First-principles data

substrate-free ZrO₂ film with a thickness of 6 cation layers, cut parallel to the (010) plane of the polar Pca21 crystal, 27 Å² surface cell with 1 × (3 O removed, 2 N substituted in) on each side, polar along [001] by r2SCAN+rVV10 (remark: not checked against measurements) -> bulk-referenced out-of-plane strain between cation planes 1 and 2 (labeled from the surface, two-face average) -10.0 %, bulk-referenced out-of-plane strain between cation planes 2 and 3 (labeled from the surface, two-face average) -0.1 %, bulk-referenced out-of-plane strain between cation planes 3 and 4 (labeled from the surface, two-face average) -1.0 %
a free-standing (011) film of 16 cation layers cut from monoclinic (P21/c) HfO2, bare by r2SCAN+rVV10 (remark: this method missed its lab check) -> bulk-referenced out-of-plane strain between cation planes 1 and 2 (labeled from the surface, two-face average) -17.6 %, bulk-referenced out-of-plane strain between cation planes 2 and 3 (labeled from the surface, two-face average) 6.0 %, bulk-referenced out-of-plane strain between cation planes 3 and 4 (labeled from the surface, two-face average) -2.8 %, bulk-referenced out-of-plane strain between cation planes 4 and 5 (labeled from the surface, two-face average) 0.8 %, bulk-referenced out-of-plane strain between cation planes 5 and 6 (labeled from the surface, two-face average) -0.6 %, bulk-referenced out-of-plane strain between cation planes 6 and 7 (labeled from the surface, two-face average) 0.1 %
substrate-free Hf₀.₅Zr₀.₅O₂ film with a thickness of 8 cation layers, cut parallel to the (011) plane of the polar Pca21 crystal, c is the polar axis, cation planes alternate between Hf and Zr, added ion pairs (H⁺ on the negative surface, OH⁻ on the positive), 3 per 1×2 cell of 75 Å² by r2SCAN+rVV10 (remark: not checked against measurements; it may have no barrier to the lower form; only metastable) -> interlayer relaxation between cation layers 1 and 2 relative to the bulk (numbered from the positive polar surface) -18.3 %, interlayer relaxation between cation layers 2 and 3 relative to the bulk (numbered from the positive polar surface) 5.3 %, interlayer relaxation between cation layers 3 and 4 relative to the bulk (numbered from the positive polar surface) -3.8 %, interlayer relaxation between cation layers 4 and 5 relative to the bulk (numbered from the positive polar surface) -1.1 %, interlayer relaxation between cation layers 5 and 6 relative to the bulk (numbered from the positive polar surface) 0.1 %, interlayer relaxation between cation layers 6 and 7 relative to the bulk (numbered from the positive polar surface) 0.4 %